compound & symmetry & case & functional & remark & result \\
\hline
TiPt2O6 & Pbcn & (210)-oriented surface & r2SCAN+U & may be polar & surface energy 1.68 J m-2 \\
Os7TiB16 & P-6m2 & NM calculation & r2SCAN & - & D_calc 11.95 g/cm³; crystal binding energy relative to isolated atoms 6.95 eV atom⁻¹; DOS at the Fermi level 0.254 per eV per atom \\
BiIn2Te & P4/mmm & - & PBEsol & - & shear modulus G 21 GPa; Young's modulus (Y) 56 GPa \\
Mo2NbKSi6N12 & P63/mcm & - & r2SCAN & - & max. principal κL (300 K, BTE, r2SCAN) 79.26 W/mK \\